Calculated properties

the reaction HMe-amd* → Me-amd* + H* on Co(0001) (HMe-amd: N,N'-dimethylacetamidine, Me-amd: N,N'-dimethylacetamidinate) was studied in RPBE//rev-vdW-DF2 (remark: the reactant is unbound in this method, so this means little), where its energy barrier for the surface reaction from the adsorbed initial state equals 0.27 eV.

The band of the bend of OH bonded to two Hf (the highest in wavenumber of 3 such; 4 modes per cell) on HfO2(001) (monoclinic, hydroxylated, 7.6 bridging OH/nm²) (1.1 nm² cell) was studied in r2SCAN+rVV10 (remark: such values missed their lab check in r2SCAN+rVV10), where its harmonic wave number of the lowest-energy mode in the band equals 1108 cm⁻¹ and its maximum harmonic wavenumber among the band's modes equals 1112 cm⁻¹.

Within r2SCAN meta-GGA, an O atom (bonded to 3 Ga; 3.31 Å from the defect) at interstitial H (charge -1; as a hydroxyl; nearest metals Ga at 2.3 Å, Ga at 2.3 Å, Ga at 2.4 Å, Ga at 2.5 Å and Ga at 2.9 Å) in Ga2O3 with an amorphous structure (remark: not checked against measurements; a learned potential made the glass; metals trap two of the electrons; includes a lasting rearrangement of the glass; without the cell's charged background, about 0.2 eV higher per unit of positive charge; with the core hole its sign may differ) is found to have an initial-state chemical shift of the O 1s binding energy from its mean in the defect-free film of -0.02 eV and a defect-induced initial-state shift in the O 1s binding energy of the same atom of 0.12 eV.

Within HSE06-D3(BJ)//r2SCAN+rVV10, the reaction N-SiH2(SiH3)* + NH3 → N-SiH2(NH2)* + SiH4 (co-reactant's ligand exchange; following N-H* + Si3H8 → N-SiH2(SiH3)* + SiH4; the grafted Si is bonded to one NH of the surface) on (0001) face of β-Si3N4 bearing 6.0 NH2 and 6.0 NH per 100 Å² (1.50 nm² cell) (remark: r2SCAN+rVV10 missed its lab check on barriers) is found to have a transition-state energy above the adsorbed reactants of 1.14 eV, a relative energy of the TS (separated reactants = 0) of 0.80 eV, a backward activation energy from the adsorbed product complex of 1.47 eV and an effective activation barrier E_eff (maximum height of any state above any preceding state, desorption included) of 1.14 eV.

Within ωB97X-D3(BJ), the transition state of the gas-phase protolysis Ni(CH2CHCH2)Cp + PH3 → Ni(PH2)Cp + CH3CHCH2 (triplet path) is found to have a Ni···C separation in the bond undergoing cleavage of 2.16 Å, a Mayer bond order for the Ni-C bond being cleaved of 0.71, a H···P separation in the bond undergoing cleavage of 1.69 Å, a Mayer bond order for the H-P bond being cleaved of 0.51, a r_Ni–P (forming bond) of 2.29 Å and a Mayer bond order of the developing nickel–phosphorus bond of 0.77.

Within r2SCAN+rVV10, the band of the symmetric Hf-Cl stretch of Cl bonded to Hf (mixed with the skeletal bend at Hf bonded to three Cl and three O; one mode per cell) at the reacting site after the step Ta-O-H* + HfCl4 → Ta-O-HfCl3* + HCl (earlier: TaCl5 binds at O-H and loses Cl as HCl, then H2O replaces the grafted group's Cl with OH, releasing HCl (four times)) on α-cristobalite SiO2(101) slab bearing 4.9 single silanols (≡Si-OH) per square nanometer of surface (1.6 nm² cell) (remark: the product may have lower forms; less sure, as it couples to atoms that were held) is found to have a contrib. of named motion to band of 57 %.

Within r2SCAN+rVV10, the reaction O-Zr(NEtMe)3* + H2O → O-Zr(NEtMe)2(OH)* + HNEtMe (co-reactant's ligand exchange; following O-H* + Zr(NEtMe)4 → O-Zr(NEtMe)3* + HNEtMe; the grafted Zr is bonded to one O and one OH of the surface) on hydroxylated hexagonal-phase La2O3 (0001) (OH coverage = 10.0 nm⁻²) (1.20 nm² cell) (remark: the saddle covers only a later part of the step) is found to have a ZPE correction to the activation barrier, relative to the adsorbed state of -0.04 eV and a ZPE contribution to the saddle-point energy relative to the separated reactants of 0.07 eV.

Within harmonic transition-state theory on RPBE//rev-vdW-DF2, the reaction Al(iPr-amd)I2* → Al(iPr-amd)I* + I* on Al/Cu-terminated θ-CuAl2(101) (iPr-amd: N,N'-diisopropylacetamidinate) is found to have a log10 kb (s⁻¹ per site, unit coverages) at 300 °C of 7.2 and a log10 of the reactive sticking coefficient at 300 °C of -13.7.

the reaction Hf(CH3O)(MeCp)2(CH3)(NH3)* → Hf(CH3O)(MeCp)2(CH3)(NH2)* + H* on Hf/N-terminated HfN(100) was studied in harmonic transition-state theory on optB88-vdW//rev-vdW-DF2 (remark: the same calculation in rev-vdW-DF2 missed its lab check on barriers; the barrier may be too low, as DFT didn't follow the whole path; the barrier may be far too high, as the path may not begin at the reactant's lowest pose), where its log10 of the forward rate constant in s⁻¹ at 200 °C equals -7.9, its log10 of the forward rate constant in s⁻¹ at 300 °C equals -4.1, its log10 of the forward rate constant in s⁻¹ at 400 °C equals -1.5 and its log10 kb (s⁻¹ per site, unit coverages) at 300 °C equals -7.2.

Within GGA-PBEsol, diffusion of the pair of substitutional Si and a vacancy on Ni sites along the Σ5 (210)[001] symmetric tilt grain boundary in CsCl-type NiAl (remark: not checked against measurements; the defect's lowest form includes an antisite, and might come apart; a path might leave an antisite behind; a lower path may exist) is found to have a ΔEm ([001]) of 1.55 eV, a ΔEm ([1-20]) of 2.58 eV, a minimum migration barrier over directions, relative to the bulk value of -0.82 eV and a migration barrier in the easiest direction minus the bulk's, plus the segregation energy of -2.24 eV.

An O atom (bonded to 2 Ga at 1.85 Å and 1 Zn at 1.92 Å; 2.8 Å from the defect's centre; 1.4 Å into the amorphous InGa3Zn2O8 from the interface) at interstitial O (charge -2; 0.8 Å into the amorphous InGa3Zn2O8 from the interface) in a stack of amorphous Al2O3 on amorphous InGa3Zn2O8 was studied in HSE06 hybrid DFT (remark: one small model of the interface; includes a wider rearrangement of the stack; atoms move off their sites), where its O IAO charge (ground state) equals -0.95 e.

polar orthorhombic (Pca21) ZrO2 with Sn on 6.25% of the cation sites ((001) film at -2% biaxial strain, one quasi-random Zr30Sn2O64 cell, uniform polarization reversal with oxygen crossing the cation planes, through Pbcm) was studied in HSE06 on r2SCAN+rVV10 geometries, where its calculated Eg (at the transition state) equals 5.5 eV.